DFT results

the PrCo2B2(001) surface (I4/mmm) was studied in r2SCAN (remark: on (001), C next to Pr, H to B and Pr), where its final-state energy for CH<sub>4</sub> dissociation onto adjacent sites (r2SCAN) equals -0.52 eV.
Within r²SCAN+rVV10, BaW2S7 (C2) is found to have a magnetic moment of 0.00 μ_B/atom.
CsTh<sub>3</sub>As<sub>4</sub> (0001) (R-3m) was studied in PBE, where its surface energy γ equals 0.32 J m⁻².
Within r2SCAN, ReRh<sub>2</sub>Pt (P4mm) is found to have a formation energy with respect to competing phases of 42 meV atom⁻¹ and an electronic density of states at the Fermi level N(E<sub>F</sub>) of 0.94 per eV per atom.
CeIr<sub>2</sub>B<sub>2</sub> (I4/mmm) was studied in LDA, where its mass density equals 13.03 g/cm³ and its electronic density of states at the Fermi level N(E<sub>F</sub>) equals 1.01 per eV per atom.
CeZrNi<sub>2</sub> (Pmmn) was studied in r2SCAN, where its mass density equals 7.92 g/cm³, its formation energy with respect to competing phases equals 82 meV atom⁻¹, its cohesive energy equals 5.08 eV atom⁻¹ and its electronic density of states at the Fermi level N(E<sub>F</sub>) equals 1.17 per eV per atom.
Li<sub>2</sub>Pt (P6/mmm) was studied in r2SCAN, where its mass density equals 8.68 g/cm³, its formation energy with respect to competing phases equals -53 meV atom⁻¹, its cohesive energy equals 3.50 eV atom⁻¹ and its electronic density of states at the Fermi level N(E<sub>F</sub>) equals 0.22 per eV per atom.
wurtzite GaP was studied in r2SCAN, where its electronic contribution to the dielectric constant from r2SCAN equals 9.16. When GaP (cubic, F-43m) is measured, the electronic permittivity is 8.8.
Within r2SCAN, MgPdZn2 (I4/mmm) is found to have a mass density of 7.35 g/cm³, a formation energy with respect to competing phases of 19 meV atom⁻¹, a cohesive energy of 2.62 eV atom⁻¹ and an electronic density of states at the Fermi level N(E<sub>F</sub>) of 0.20 per eV per atom.
Na2PbF6 (P-31m) was studied in r²SCAN+rVV10, where its ΔH<sub>f</sub> equals -2.53 eV atom⁻¹.
SnS with Na impurities at 10^18.46 cm⁻³, grown at 250 °C under conditions corresponding to 1 on a scale from anion-poor (0) to anion-rich (1) was studied in r²SCAN (remark: in holes, at the solubility limit), where its log₁₀(doping limit/cm⁻³) equals 19.96.
Within r²SCAN+U ΔSCF, scaled to measurement, β-SrBr2 (Fm-3m) is found to have a predicted lowest 4f → 5d excitation energy of Eu²⁺ of 3.11 eV.
Ca2FeO3I (P4/nmm) was studied in r²SCAN+U+rVV10, where its average volume per atom equals 16.8 Å^3/atom.
CdTe with Li impurities at 10^20.7 cm⁻³, grown at 1000 °C under conditions corresponding to 0.98 on a scale from anion-poor (0) to anion-rich (1) was studied in HSE (33% exact exchange) defect energies in mass action, where its log₁₀ of the hole density in cm⁻³ equals 19.21, its log10 of the solubility limit in cm⁻³ equals 21.22 and its dopant supersaturation equals -0.0829 eV.
Within r2SCAN, Ru<sub>2</sub>FeSi (Fm-3m) is found to have an average volume per atom of 12.7 Å^3/atom.
Ce<sub>2</sub>N<sub>2</sub>Te (01-11) (P-3m1) was studied in r²SCAN+rVV10, where its valence band maximum below the vacuum level equals 4.49 eV.
PbZrSi<sub>2</sub>O<sub>8</sub> (Pmma) was studied in r2SCAN, where its average volume per atom equals 11.3 Å^3/atom.
Within r2SCAN, Pt<sub>5</sub>PbP (P4/mmm) is found to have a magnetic moment of 0.00 μ_B/atom.
Pr<sub>4</sub>Zn<sub>2</sub>P<sub>2</sub>O<sub>5</sub> (Cmce) was studied in HSE06 (remark: 4f levels left out), where its calculated minimum direct band gap equals 2.47 eV.
BaIn<sub>2</sub>SiSe<sub>6</sub> (I422) was studied in HSE06, where its calculated bandgap energy equals 2.79 eV.
Within HSE06 defect energies in mass action, a 4H-SiC crystal grown at 1850 °C (anion share 1) with Al incorporated at 10^19.5 cm⁻³ (remark: in holes, at the solubility limit) is found to have a log₁₀(doping limit/cm⁻³) of 18.75.
PrZrN<sub>2</sub> (R-3m) was studied in r2SCAN, where its ΔH<sub>f</sub> equals -1.75 eV atom⁻¹.
BaIr2Al9 (P6/mmm) was studied in r2SCAN, where its ΔH<sub>f</sub> equals -0.62 eV atom⁻¹.
Within r²SCAN+rVV10, NiTiNbSe6 (R3m) is found to have a magnetic moment of 0.00 μ_B/atom.
Rh<sub>2</sub>TiTe<sub>4</sub> (C2/m) was studied in r2SCAN, where its ΔH<sub>f</sub> equals -0.58 eV atom⁻¹.
Within HSE (32% exact exchange), the C dopant in Al<sub>38</sub>Ga<sub>6</sub>In<sub>4</sub>N<sub>48</sub> under an applied strain of −1% is found to have an energy of formation from the unstrained binaries of 66 meV per cation.
Within B3LYP-D3(BJ), tris(dimethylamino)methoxysilane at 200 °C is found to have a ΔE<sub>r</sub> on the oxide surface of -0.82 eV.
Within the learned potential PET-MAD (on structures that it relaxed and DFT didn't), BaMgBiF (P4/nmm) (ion: Mg, by: vacancy) is found to have a magnesium vacancy migration energy E<sub>m</sub> (machine-learning interatomic potential) of 0.62 eV.
CaPd<sub>6</sub>Sb (Fm-3m) was studied in r2SCAN, where its average volume per atom equals 16.4 Å^3/atom.
Within HSE06, CoTaTe<sub>2</sub> (P2<sub>1</sub>/c) is found to have a calculated bandgap energy of 0.10 eV.
ScNbO<sub>4</sub> (P-42<sub>1</sub>m) was studied in r2SCAN, where its average volume per atom equals 11.9 Å^3/atom.
InAs deformed to +1.7% strain was studied in HSE with spin-orbit coupling, exact exchange interpolated by composition, where its lowest X- or L-valley energy relative to the Γ conduction-band minimum equals 1.21 eV.